Simulation summary

compound  space group  system  theory  remark  result
gamma-indium monoselenide  -  H<sub>i</sub> center  r²SCAN+rVV10 with HSE06 band edges  a lower state may be missing  ε(1+/1−) − E<sub>v</sub> 0.74 eV; E<sub>c</sub> − ε(1+/1−) 0.42 eV
wz-GaN with a cation-site Gd concentration of 50%  -  no applied stress, one SQS realization with cell contents Ga<sub>24</sub>Gd<sub>24</sub>N<sub>48</sub>  hybrid DFT (HSE06)  not checked against measurements  cell length a 3.598 Å; c-axis lattice parameter 5.300 Å
3C-SiC (F-43m) with As on 3.12% of the Si sites (1.5×10²¹ cm⁻³)  -  periodic array of neutral dopants, at the undoped r2SCAN lattice, no spin-orbit coupling  DFT (r2SCAN)  the same calculation in HSE06 missed its lab check  Fermi level position with respect to the valence band edge (E<sub>F</sub> − E<sub>v</sub>) 2.347 eV; m*<sub>e</sub>,opt 0.376 m_e; intraband plasma frequency 2.36 eV
copper  Fm-3m, #225  substitutional-interstitial Ti-N pair (Ti on the Cu site), 108-site cell, d<sub>pair</sub> = 1.83 Å, 4 host neighbors in common, CN(N–Cu) = 5  DFT (r2SCAN)  -  V<sub>rel</sub>(pair) − ΣV_rel(isolated defects) 0.0 Å³; maximum displacement d<sub>max</sub> of the host atoms 0.17 Å; Ti Bader charge 1.49 e; shortest titanium-copper distance 2.54 Å; off-centre shift of titanium relative to its lattice site 0.09 Å; N Bader charge -1.31 e
pristine monoclinic ZrO<sub>2</sub>(-111)  -  etch step F2(g) → F (on 1 O and 1 Zr) + F (on 1 Zr) (F2 breaking its F-F bond), in-plane cell area of 1.33 nm²  r²SCAN+rVV10  charges from the smooth valence density  summed Bader partial charge of the atoms supplied by the gas (after reaction, before product desorption) -0.95 e
melt-quenched amorphous InGaZnO<sub>4</sub> (quench rate 270 K/ps)  -  Zn atom (bonded to 5 O at 1.93 to 2.27 Å), quenched structure 4, no defects  HSE06 on r²SCAN geometries  such values missed their lab check; a learned potential made the glass  ⁶⁷Zn NMR quadrupolar coupling parameter C_Q 24.1 MHz
otherwise clean GaN(11-20)  -  reaction OH* → O* + H* (decomposition of an adsorbed fragment; the group's H moves to a surface N atom that is three or more bonds from its site, and its O atom bonds to a surface Ga atom that is two bonds from its site) at two bonded surface atoms (Ga-OH and N-H), simulation cell of area 1.14 nm²  transition-state theory on r²SCAN+rVV10  this method missed its lab check on barriers  log10 of the rate constant of crossing the barrier in s⁻¹ (from the start of the path, 700 °C) 5.8; log10 of the rate constant of crossing the barrier in s⁻¹ (from the start of the path, 900 °C) 7.0; log10 of the rate constant of crossing the barrier in s⁻¹ (from the start of the path, 1100 °C) 7.8
atomic oxygen on the bare Ru(10-10) surface  -  surface concentration 1.09E14 cm-2  r²SCAN+rVV10  -  slab deformation energy 0.09 eV; adsorbate-surface interaction energy relative to the deformed fragments -5.86 eV; non-local van der Waals contribution to the adsorption energy -0.12 eV; zero-point energy change upon adsorption (ΔZPE) 0.07 eV; largest harmonic wavenumber of the adsorbed species 559 cm-1